First-principles data

HgMg2S4Zn (I-42m), self-trapped electron polaron
functional: r2SCAN
remark: no self-trapped carrier was found
trapping energy: 0.00 eV

O8Sr2Zr3 (C2/m), self-trapped electron polaron
functional: r2SCAN
trapping energy: 0.35 eV
level below conduction band: 1.28 eV
distortion energy: 0.93 eV
hopping barrier: 0.07 eV

carbon (Fd-3m), hole self-trapping
functional: r2SCAN
remark: no self-trapped carrier was found
trapping energy: 0.00 eV

BaO3Sr2 (Immm), hole self-trapping
functional: r2SCAN
trapping energy: 0.24 eV
level above valence band: 0.99 eV
distortion energy: 0.75 eV
hopping barrier: 0.15 eV

defect chalcopyrite Al2CdTe4, hole self-trapping
functional: r2SCAN+rVV10
remark: no self-trapped carrier was found
trapping energy: 0.00 eV

ILaO9V2 (Pbcm), self-trapped electron polaron
functional: r2SCAN
trapping energy: 0.63 eV
level below conduction band: 1.41 eV
distortion energy: 0.78 eV
hopping barrier: 0.14 eV

barium pentatitanate (P21/c), hole self-trapping
functional: r2SCAN
trapping energy: 0.63 eV
level above valence band: 1.73 eV
distortion energy: 1.10 eV
hopping barrier: 0.35 eV

Ga3Al2P3S3 (Pmm2), self-trapped hole
functional: r2SCAN
trapping energy: 0.14 eV
level above valence band: 0.73 eV
distortion energy: 0.59 eV
hopping barrier: 0.03 eV

sulvanite-type copper tantalum sulfide, self-trapped electron polaron
functional: r2SCAN
remark: no self-trapped carrier was found
trapping energy: 0.00 eV

LiTaF6 (R-3), self-trapped hole
functional: r2SCAN
trapping energy: 2.19 eV
level above valence band: 5.08 eV
distortion energy: 2.89 eV
hopping barrier: 0.39 eV

chalcopyrite cadmium silicon arsenide, hole self-trapping
functional: r2SCAN
remark: no self-trapped carrier was found
trapping energy: 0.00 eV

Cu2HgO4 (I41/a), self-trapped hole
functional: r2SCAN
remark: no self-trapped carrier was found
trapping energy: 0.00 eV